{"formula": "InGa4AsP4", "sg": "I-4", "xc": "PBE", "remark": "doubtful: it includes the strain energy of another functional's geometry", "E_f [eV atom⁻¹]": -0.35}
{"formula": "CsRbSnBr₂Cl₄", "sg": "I4̄m2, no. 119", "xc": "SevenNet-0 (machine-learned potential)", "E_f [eV atom⁻¹]": -1.52}
{"formula": "Mg₃SbAs", "sg": "Cmme, no. 67", "xc": "PBEsol", "E_f [eV atom⁻¹]": -0.34}
{"formula": "InGaS₂", "sg": "R3m, no. 160", "case": "2D sheet, 1 layer", "xc": "PET-OMAD-S+D3(BJ) (machine-learned potential)", "E_f [eV atom⁻¹]": -0.54}
{"formula": "SnPbZrTiO₆", "sg": "R3m, no. 160", "xc": "PBEsol", "E_f [eV atom⁻¹]": -2.47}
{"formula": "NaBiSSe", "sg": "R3m, no. 160", "xc": "PET-MAD-S 1.6 (machine-learned potential)", "E_f [eV atom⁻¹]": -0.88}
{"formula": "BiSbI₂Br₄", "case": "2D sheet", "xc": "MACE-MPA-0 (machine-learned potential)", "E_f [eV atom⁻¹]": -0.80}
{"formula": "MgCo₆Ge₆", "sg": "P6/mmm, no. 191", "xc": "PET-OMat-S (machine-learned potential)", "E_f [eV atom⁻¹]": -0.22}
{"formula": "CsCl-type SrCd", "xc": "WC", "remark": "doubtful: it includes the strain energy of another functional's geometry", "E_f [eV atom⁻¹]": -0.33}
{"formula": "Ba3CaF4Cl4", "sg": "I4mm", "xc": "PET-MAD-S 1.6 (machine-learned potential)", "E_f [eV atom⁻¹]": -3.61}
{"formula": "Ta₅NbC₆", "sg": "Pmmm, no. 47", "xc": "LDA", "remark": "doubtful: it includes the strain energy of another functional's geometry", "E_f [eV atom⁻¹]": -0.70}
{"formula": "In₃GaSb₂N₂", "sg": "Pm, no. 6", "xc": "PBEsol", "E_f [eV atom⁻¹]": 0.09}
{"formula": "fct CoPt", "xc": "PBE", "E_f [eV atom⁻¹]": -0.09}
{"formula": "brookite TiO2", "sg": "Pbca", "measured": "formation enthalpy -941.8 kJ/mol (brookite, 298 K)", "xc": "PBEsol", "E_f [eV atom⁻¹]": -3.15}
{"formula": "ZrTiSi₄", "sg": "F222, no. 22", "xc": "r2SCAN", "remark": "doubtful: it includes the strain energy of another functional's geometry", "E_f [eV atom⁻¹]": -0.48}
{"formula": "NiCu₅", "sg": "Cmmm, no. 65", "xc": "PBEsol", "E_f [eV atom⁻¹]": 0.00}
{"formula": "LuAP", "sg": "R3c, no. 161", "xc": "PBE", "E_f [eV atom⁻¹]": -3.33}
{"formula": "HfSiC2", "sg": "P3m1", "xc": "r2SCAN", "remark": "doubtful: it includes the strain energy of another functional's geometry", "E_f [eV atom⁻¹]": -0.20}
{"formula": "Ge₂SiN₄", "sg": "I4̄2d, no. 122", "xc": "PET-MAD-S 1.6 (machine-learned potential)", "E_f [eV atom⁻¹]": -0.49}
{"formula": "WN", "sg": "P63/mmc", "measured": "WN (δ, WC-type, P-6m2): formation enthalpy -24.5 kJ/mol, or -0.127 eV/atom (298 K)", "xc": "PBEsol", "E_f [eV atom⁻¹]": -0.40}
{"formula": "W₂MoS₃Se₃", "sg": "Cm, no. 8", "case": "2D sheet, 1 layer", "xc": "PBE", "remark": "doubtful: it includes the strain energy of another functional's geometry", "E_f [eV atom⁻¹]": -0.72}
{"formula": "BiSb₃Se₂Te₄", "sg": "Cm, no. 8", "xc": "PET-OMat-S (machine-learned potential)", "remark": "doubtful: it includes the strain energy of another functional's geometry", "E_f [eV atom⁻¹]": -0.20}
{"formula": "SnSi₃CGe₃", "sg": "Cm, no. 8", "xc": "PBE", "remark": "doubtful: it includes the strain energy of another functional's geometry", "E_f [eV atom⁻¹]": 0.18}
{"formula": "WMoP₂I₂", "sg": "Pmc2₁, no. 26", "xc": "rev-vdW-DF2", "E_f [eV atom⁻¹]": -0.07}
{"formula": "InGa₂P₂As", "sg": "P3m1, no. 156", "xc": "PET-OMAD-S (machine-learned potential)", "E_f [eV atom⁻¹]": -0.28}
{"formula": "FeCoB₂", "sg": "Pmn2₁, no. 31", "xc": "r2SCAN", "remark": "doubtful: it includes the strain energy of another functional's geometry", "E_f [eV atom⁻¹]": -0.25}
{"formula": "Li₄C₂S₅O", "sg": "P1, no. 1", "xc": "PBEsol", "E_f [eV atom⁻¹]": -0.74}
{"formula": "HfSiO4", "sg": "P21", "measured": "HfSiO4 (hafnon (zircon structure), I41/amd): formation enthalpy -2050.6 kJ/mol (298 K, drop solution calorimetry)", "xc": "PBE", "remark": "doubtful: it includes the strain energy of another functional's geometry", "E_f [eV atom⁻¹]": -3.02}
{"formula": "Ba₃SrHg₂Bi₄", "sg": "Cm, no. 8", "xc": "PBEsol", "E_f [eV atom⁻¹]": -0.75}
{"formula": "Zn₅S₄Te", "sg": "I4̄m2, no. 119", "xc": "PBE", "remark": "doubtful: it includes the strain energy of another functional's geometry", "E_f [eV atom⁻¹]": -0.72}
{"formula": "CoRu₃Si₈", "sg": "Pm3̄m, no. 221", "xc": "MACE-MPA-0 (machine-learned potential)", "E_f [eV atom⁻¹]": -0.32}
{"formula": "GdCuAl₃", "sg": "I4mm, no. 107", "xc": "SevenNet-l3i5 (machine-learned potential)", "E_f [eV atom⁻¹]": -0.48}